DFT results

Sr2AgZn2 (space group C2/m) by r²SCAN -> ε1 at 633 nm -11, imaginary part of the dielectric constant at a wavelength of 633 nm 9.4
HfFeC (hafnium iron carbide) (space group #189) by r²SCAN -> ε1 at 633 nm 8.9, imaginary part of the dielectric constant at a wavelength of 633 nm 16
intermetallic Cu2HfIn (space group #225) by r²SCAN -> ε1 at 633 nm -0.40, imaginary part of the dielectric constant at a wavelength of 633 nm 20
Au3GaSn (space group C2/m) by r²SCAN -> ε1 at 633 nm -20, imaginary part of the dielectric constant at a wavelength of 633 nm 21
intermetallic Rh3In2Sn2 (space group #166) by r²SCAN -> ε1 at 633 nm -3.7, imaginary part of the dielectric constant at a wavelength of 633 nm 16
Bi3Te2Se (space group #164) by r2SCAN+rVV10 -> ε1 at 633 nm 24, imaginary part of the dielectric constant at a wavelength of 633 nm 45
SrNiP (strontium nickel phosphide) (space group #198) by r²SCAN -> ε1 at 633 nm -0.78, imaginary part of the dielectric constant at a wavelength of 633 nm 11
intermetallic Sr2Pd4AgIn3 (space group #115) by r²SCAN -> ε1 at 633 nm -11, imaginary part of the dielectric constant at a wavelength of 633 nm 8.0
intermetallic Sc4Au5Zn (space group #123) by r²SCAN -> ε1 at 633 nm -2.1, imaginary part of the dielectric constant at a wavelength of 633 nm 11
intermetallic MgAg (space group #62) by r²SCAN -> ε1 at 633 nm -15, imaginary part of the dielectric constant at a wavelength of 633 nm 7.4
HfV6Ge6 (hafnium vanadium germanide) (space group #191) by r²SCAN -> ε1 at 633 nm 3.9, imaginary part of the dielectric constant at a wavelength of 633 nm 19
ScGaSn2 (space group P4/mmm) by r²SCAN -> ε1 at 633 nm -18, imaginary part of the dielectric constant at a wavelength of 633 nm 26
intermetallic BaAuIn2 (space group #63) by r²SCAN -> ε1 at 633 nm 0.18, imaginary part of the dielectric constant at a wavelength of 633 nm 19
intermetallic Ca2Cu2Sn3 (space group #12) by r²SCAN -> ε1 at 633 nm -7.9, imaginary part of the dielectric constant at a wavelength of 633 nm 17
intermetallic Ni2Cu8Au (space group #12) by r²SCAN -> ε1 at 633 nm -12, imaginary part of the dielectric constant at a wavelength of 633 nm 16
Sr5In9 (space group R-3m) by r²SCAN -> ε1 at 633 nm -5.8, imaginary part of the dielectric constant at a wavelength of 633 nm 23
Bi2AuSe2 (space group P21/m) by r2SCAN+rVV10 -> ε1 at 633 nm 9.7, imaginary part of the dielectric constant at a wavelength of 633 nm 23
Pt (space group #139) by r²SCAN -> ε1 at 633 nm -22, imaginary part of the dielectric constant at a wavelength of 633 nm 25
intermetallic Hf2Ir3Al (space group #194) by r²SCAN -> ε1 at 633 nm -1.8, imaginary part of the dielectric constant at a wavelength of 633 nm 23
intermetallic Ca4Ag3Ga (space group #123) by r²SCAN -> ε1 at 633 nm -8.8, imaginary part of the dielectric constant at a wavelength of 633 nm 7.4
intermetallic CaMg11Zn (space group #12) by r²SCAN -> ε1 at 633 nm -27, imaginary part of the dielectric constant at a wavelength of 633 nm 15
intermetallic Sr4Ag2Au5 (space group #10) by r²SCAN -> ε1 at 633 nm -3.7, imaginary part of the dielectric constant at a wavelength of 633 nm 13
Ti5MnRu4 (space group P4/mmm) by r²SCAN -> ε1 at 633 nm 18, imaginary part of the dielectric constant at a wavelength of 633 nm 32
intermetallic CaCu2Al2 (space group #139) by r²SCAN -> ε1 at 633 nm -17, imaginary part of the dielectric constant at a wavelength of 633 nm 13
intermetallic Fe5Ni2Ir (space group #139) by r²SCAN -> ε1 at 633 nm -2.1, imaginary part of the dielectric constant at a wavelength of 633 nm 21
RuSi (ruthenium silicide) (space group #12) by r²SCAN -> ε1 at 633 nm 9.0, imaginary part of the dielectric constant at a wavelength of 633 nm 13
intermetallic CaCu4Ag8 (space group #139) by r²SCAN -> ε1 at 633 nm -14, imaginary part of the dielectric constant at a wavelength of 633 nm 5.2
Nb2PtZn (space group Pmmm) by r²SCAN -> ε1 at 633 nm -0.79, imaginary part of the dielectric constant at a wavelength of 633 nm 23
LaAuCd (space group P-62m) by r²SCAN -> ε1 at 633 nm -9.2, imaginary part of the dielectric constant at a wavelength of 633 nm 19
intermetallic TaV5Pt2 (space group #115) by r²SCAN -> ε1 at 633 nm -7.1, imaginary part of the dielectric constant at a wavelength of 633 nm 39
intermetallic Pd7Au (space group #225) by r²SCAN -> ε1 at 633 nm -15, imaginary part of the dielectric constant at a wavelength of 633 nm 18
Zr4GaSi (zirconium gallium silicide) (space group #124) by r²SCAN -> ε1 at 633 nm 2.4, imaginary part of the dielectric constant at a wavelength of 633 nm 18